an O vacancy with added F near the interface of Al2O3 on GaN(0001), 2.7 Å into the amorphous Al2O3 from interface 1, the Ga face, (0001), of GaN against Al2O3
functional: hybrid DFT (HSE06)
remark: one site in one model; the carrier is trapped on other atoms nearby; not checked against measurements
F binding energy at fixed charge state q = +1 (free-atom reference, positive = bound): 6.36 eV

RuO2(110)-supported Nb_2 cluster (bare support), most stable isomer identified, with any surface reaction
functional: r²SCAN+rVV10
remark: this method missed its lab check; it reacts with the surface, and a lower structure may well be missing; the slab's magnetism may be an artefact
per-atom dissociation energy of the supported cluster into isolated adatoms: -0.27 eV
formation energy per metal atom (reference: bulk metal): -3.05 eV
mean adsorption energy per atom relative to free atoms (positive = exothermic): 9.81 eV

vacancy-compensated Ho-doped Hf0.5Zr0.5O2 (monoclinic, P21/c) with 12.5% Ho on cation sites and 3.12% vacancies on O sites, fully relaxed Hf14Zr14Ho4O62 supercell, one special quasi-random structure
functional: DFT (r2SCAN)
average clamped static dielectric constant: 18.6
lowest principal clamped static permittivity ε^S: 16.0
intermediate principal static κ at fixed strain: 19.0
largest principal static relative permittivity ε^S: 20.7

monoclinic hafnium oxide, Lu substituting for Hf paired with Ti substituting for Hf, 0 charge state, S = 1/2, symmetry close to C1
functional: hybrid DFT (HSE06)
net spin magnetization summed over all Hf sites: -0.02 electrons
net spin magnetization summed over all Lu sites: 0.00 electrons
net spin magnetization summed over all O sites: 1.06 electrons
net spin magnetization summed over all Ti sites: -0.03 electrons

amorphous In2O3 (a-In2O3), In atom (with a share of the trapped electrons; neighbours O at 2.07, 2.07, 2.23 and 2.47 Å; nearest metal In at 2.84 Å; 1.63 Å from the defect) at an O vacancy with one H 2.1 Å away (charge -1; as H on metal; the missing O was bonded to 3 In; the metals nearest to the vacant site are In at 1.6 Å, In at 1.8 Å, In at 2.1 Å, In at 3.6 Å and In at 3.8 Å)
functional: LAK on r²SCAN geometries
remark: such values missed their lab check, which had only other elements; a learned potential made the glass; it may ionize in a larger cell; metals trap two of the electrons, and in HSE06 such forms are almost never as stable as charge +1
¹¹⁵In NMR quadrupolar coupling parameter C_Q: 257 MHz
electric-field-gradient (EFG) asymmetry η: 0.47

α-cristobalite SiO2(101) with 4.9 single silanols per nm², adsorbed product of the step O-Hf(NEt2)3* + H → O-Hf(NEt2)2* + HNEt2 (earlier: Hf(NEt2)4 binds at O-H and loses NEt2 as HNEt2), coverage 0.61 per nm²
functional: r²SCAN on r²SCAN+rVV10 geometries
remark: the product may have lower forms
adsorbate-induced vacuum level shift relative to the adsorbate-free surface: -0.34 eV

Sn-doped GaAs (F-43m, 6.9×10²⁰ cm⁻³, 3.12% of As sites substituted), periodically doped with neutral impurities, r2SCAN cell parameters from before doping, excluding SOC
functional: TASK on r²SCAN geometries
remark: not checked against measurements
doping-induced shift of the lowest VBM-derived level: -0.571 eV
spectral weight carried by the lowest component of the split valence band maximum: 19 %
valence band edge shift due to doping (second split component from the bottom): 0.253 eV
weight of the second-lowest split VBM level in the spectral function: 80 %

vacancy-compensated Lu-doped Pca2₁ Hf0.5Zr0.5O2, Lu on 6.25% of cation sites and vacancies on 1.56% of O sites, (001) epitaxial film, biaxial strain of 0%, alloy modelled by one Hf15Zr15Lu2O63 SQS, spatially uniform switching by oxygen transit through the metal planes, via Pbcm
functional: r²SCAN+rVV10
remark: not checked against measurements
energy barrier for polarization reversal: 153.9 meV per formula unit
energy difference between the reversed and initial states at fixed dopant positions: 3.0 meV per formula unit
spontaneous polarisation along c, taken as half the switched charge: 66.6 μC/cm²

LaCl3(10-10), reaction La(SCH3)* + 2 Cl* → La vacancy + LaCl2(SCH3)(g) at a top La atom (originally bonded to 8 Cl), 1.96 nm² cell
functional: rev-vdW-DF2//r²SCAN+rVV10
remark: not checked against measurements
ΔE_des of the etch product: 4.96 eV

Al3Pd2 in P-3m1, free-standing 0.97 nm diameter [0001] nanowire, 24 atoms per unit cell, composition Al14Pd10, T = 300 K, transport along the wire axis
functional: DFT (r2SCAN)
remark: not checked against measurements
ballistic-limit conductance (chemical potential shift Δμ = -0.2 eV): 6.07 G₀
ballistic-limit conductance (chemical potential shift Δμ = -0.1 eV): 7.03 G₀
ballistic-limit conductance (chemical potential shift Δμ = +0.1 eV): 6.48 G₀
ballistic-limit conductance (chemical potential shift Δμ = +0.2 eV): 6.16 G₀

clean (10-10) surface of wurtzite ZnO, surface Zn atom (bonded to 3 O, and to O of the adsorbate; 0.1 Å above the adsorbate-free surface's top heavy atom) beside the adsorbed product of the step MeOH → OMe* + H* (MeOH dissociates at a bond to H), surface coverage 0.75 nm⁻²
functional: r²SCAN ΔSCF on r²SCAN+rVV10 geometries
remark: its calibration, in a metal, may not carry over; the product may have lower forms
Zn 2p3/2 core ionization energy (relative to the vacuum level of the surface with no adsorbate, calibrated using one experimental peak): 1026.19 eV

a Ga dangling bond (backed by three N) with added SH near the interface of Si3N4 on the polar faces of GaN, 0.6 Å into the GaN from interface 1, the Ga face, (0001), of GaN against Si3N4
functional: DFT (r2SCAN)
remark: one site in one model; the site was built around H, so may be tight; a lower structure may be missing; the passivant also bonds to other atoms; a nearby site is lower; a lower state of another sort isn't counted; the defect moves or rebonds away from this site; its depth differs with its charge; not checked against measurements
passivation reaction energy (negative if exothermic) exchanging atoms with orthorhombic S8 and H2 molecules (Fermi level at mid-gap of GaN): -0.31 eV
passivation energy E_pass (H2S in, 1/2 H2 out, negative = exothermic) at midgap Fermi level of GaN: -0.03 eV

extra Cu atom at an interstitial site near the amorphous HfO2/amorphous InGaZn4O7 interface, 1.7 Å from interface 2 on the a-InGaZn4O7 side, q = +3: 4 O neighbours, q = +1: 3 O + 2 Zn neighbours
functional: hybrid DFT (HSE06)
remark: one site in one model; shallow levels aren't counted; includes a wider rearrangement of the stack; the defect moves or rebonds away from this site; its depth differs with its charge
equilibrium charge state for EF = E_VBM of a-InGaZn4O7: 3 e
equilibrium charge state at EF = EC in a-InGaZn4O7: 2 e

gaseous ZnMe(SMe), name: (methanethiolato)(methyl)zinc
functional: binary-encounter-Bethe (BEB) theory on Hartree-Fock orbitals with an ωB97M-V threshold
remark: this method missed its lab check
maximum of the total ionization cross section σ_ion(E) for electron collisions: 12.6 Å²

the aqueous equilibrium [Ce(H2O)8]³⁺ + C8H4O4²⁻ ⇌ [Ce(C8H4O4)(H2O)8]⁺, ligand, in any protonation state: phthalate
functional: ωB97M-V/SMD//B3LYP-D4 with no outer waters
remark: this method missed its lab check; the method's mean absolute error on like measurements is 9.3 log units
lg K for complex formation at 25 °C: 12.2
ΔG°_rxn(25 °C): -69.5 kJ mol⁻¹

reaction Rh(MeCp)(chd)* → Rh(MeCp)* + chd* on Rh(111) precovered with 5.7 NH per nm², 1.57 nm² cell, chd: 1,3-cyclohexadiene
functional: rev-vdW-DF2
remark: this method missed its lab check on clean surfaces' barriers; DFT didn't follow the whole path
activation barrier relative to the adsorbed reactant: 1.45 eV
ETS relative to the gas-phase reactant: 0.60 eV

tantalum hemicarbide in P-3m1, vacancy-mediated vanadium diffusion, substituting for Ta, as a complex with a vacant Ta site
functional: DFT (r2SCAN)
μ(V) in the lowest-energy state: 0.46 μB
ΔV_rel (ground state): -5.6 Å^3
d_min(V-C) in the lowest-energy configuration: 2.06 angstrom

bare Al(111), band of the C-C stretch of CH3 bonded to C (mixed with the C-C stretch of C bonded to three C and Ru; the lower in wavenumber of 2 such; one mode per cell) at the reacting site after the step Ru(dmbd)(CO)3 → Ru(dmbd)(CO)2* + CO* (dmbd = 2,3-dimethylbutadiene), 1.1 nm² cell
functional: rev-vdW-DF2
remark: not checked against measurements; the product may have lower forms
infrared intensity per cell for polarization perpendicular to the surface: 0.6 km/mol

BePd3 in Cmcm, monocrystalline with (110) top facet, current flow along [1-10], zero surface specularity
functional: r²SCAN + a Boltzmann size-effect model
remark: not checked against measurements; its bulk resistivity comes from a calculation that missed its lab check
resistivity at 295 K for a film thickness of 5 nm: 16.4 μΩ-cm
resistivity at 295 K for a film thickness of 10 nm: 11.3 μΩ-cm
resistivity at 295 K for a film thickness of 20 nm: 8.48 μΩ-cm

fluorine substituting for oxygen in amorphous indium gallium zinc oxide (In:Ga:Zn = 2:2:1), at an O site with original In–O bond lengths of 2.05, 2.13 and 2.16 Å
functional: HSE06 (relaxed in HSE06)
remark: a learned potential made the glass; not checked against measurements; one site in one model; includes a lasting rearrangement of the glass
(−/+) charge transition level below the CBM: -0.21 eV

α-alumina, C substituting for Al paired with C substituting for Al, charge +3, spin 1/2, about C1 symmetry, nucleus: C with 3 O at 1.26 to 1.31 Å, part of the defect, 2.83 Å from the atom with the most spin
functional: r²SCAN on HSE06 geometries
remark: in a test radical the isotropic part was over 25% off the all-electron value
A_iso(¹³C): -0.21 MHz
b(¹³C) (where A∥ = a + 2b): 0.72 MHz

gaseous TiPh(OMe)3, name: trimethoxo(phenyl)titanium
functional: ωB97M-V//ωB97X-D3(BJ)
cation relaxation energy (E_relaxed − E_neutral geometry): -0.57 eV

BaTiO3 in the perovskite structure with 1 Sr and 1 Zr substituting for Ba and Ti, respectively, per 8 f.u., unstressed R3m structure, one quasi-random configuration, a ≤ b ≤ c in pseudocubic notation
functional: r²SCAN+rVV10
remark: not checked against measurements
unit cell parameter a: 4.021 angstrom
lattice constant b: 4.021 angstrom
lattice parameter c: 4.021 angstrom
Vf.u.: 65.02 Å^3
average cation–anion–cation bond angle between linked octahedra: 172.8 °
maximum deviation of the cell angles from 90°: 0.2 °

Al(CH3)2Cl_ad → Al(CH3)Cl_ad + CH3_ad on Ta-precovered Al3Ta(110) (Al-term., 17.9 Ta_ad/nm²), surface cell area 1.4 nm²
functional: optB88-vdW//rev-vdW-DF2
remark: the same calculation in rev-vdW-DF2 missed its lab check on clean surfaces' barriers; no saddle, as the path falls straight to the products; further bonds break past the saddle
energy of the highest point on the proposed path relative to the gas-phase reactant: -3.35 eV